DFT results

## VWB₂ [Pmc2₁]
DFT-r2SCAN results
reflectance (450 nm): 47 %
reflectance (550 nm): 52 %
reflectance (633 nm): 56 %
reflectance (650 nm): 56 %

## LaAgGa [C2/m]
DFT-r2SCAN results
reflectance (450 nm): 48 %
reflectance (550 nm): 55 %
reflectance (633 nm): 56 %
reflectance (650 nm): 55 %

## Heusler Fe₂VGa
DFT-r2SCAN results
reflectance (450 nm): 59 %
reflectance (550 nm): 55 %
reflectance (633 nm): 51 %
reflectance (650 nm): 52 %

## CaNi₃AgB [P6/mmm]
DFT-r2SCAN results
reflectance (450 nm): 54 %
reflectance (550 nm): 56 %
reflectance (633 nm): 54 %
reflectance (650 nm): 54 %

## Zr₄C₂BiSb [P6̄m2]
DFT-r2SCAN results
reflectance (450 nm): 44 %
reflectance (550 nm): 51 %
reflectance (633 nm): 52 %
reflectance (650 nm): 53 %

## Rh₄AgGa₅ [P4/mmm]
DFT-r2SCAN results
reflectance (450 nm): 47 %
reflectance (550 nm): 53 %
reflectance (633 nm): 59 %
reflectance (650 nm): 59 %

## SrAu₅In₂ [Immm]
DFT-r2SCAN results
reflectance (450 nm): 69 %
reflectance (550 nm): 70 %
reflectance (633 nm): 70 %
reflectance (650 nm): 70 %

## Ti₃Rh₄Zn [R3̄m]
DFT-r2SCAN results
reflectance (450 nm): 53 %
reflectance (550 nm): 48 %
reflectance (633 nm): 47 %
reflectance (650 nm): 47 %

## CaMg₄ [I4/m]
DFT-r2SCAN results
reflectance (450 nm): 79 %
reflectance (550 nm): 82 %
reflectance (633 nm): 84 %
reflectance (650 nm): 84 %

## Co3Pt5 [P4/mmm]
DFT-r2SCAN results
reflectance (450 nm): 64 %
reflectance (550 nm): 68 %
reflectance (633 nm): 70 %
reflectance (650 nm): 71 %

## Y₅Mg₄Ru [P4/mmm]
DFT-r2SCAN results
reflectance (450 nm): 49 %
reflectance (550 nm): 50 %
reflectance (633 nm): 52 %
reflectance (650 nm): 52 %

## La₂Ni₄Ge₃As [P4mm]
DFT-r2SCAN results
reflectance (450 nm): 40 %
reflectance (550 nm): 44 %
reflectance (633 nm): 47 %
reflectance (650 nm): 47 %

## SrY₄S₅ [C2/m]
DFT-r2SCAN results
reflectance (450 nm): 20 %
reflectance (550 nm): 65 %
reflectance (633 nm): 78 %
reflectance (650 nm): 79 %

## MgZr₂Ga₉ [P4/mmm]
DFT-r2SCAN results
reflectance (450 nm): 69 %
reflectance (550 nm): 66 %
reflectance (633 nm): 69 %
reflectance (650 nm): 69 %

## GdFeCoSi₂ [I4̄m2]
DFT-r2SCAN results
reflectance (450 nm): 40 %
reflectance (550 nm): 39 %
reflectance (633 nm): 47 %
reflectance (650 nm): 48 %

## HfZr3Ge2 [Fmm2]
DFT-r2SCAN results
reflectance (450 nm): 46 %
reflectance (550 nm): 48 %
reflectance (633 nm): 49 %
reflectance (650 nm): 49 %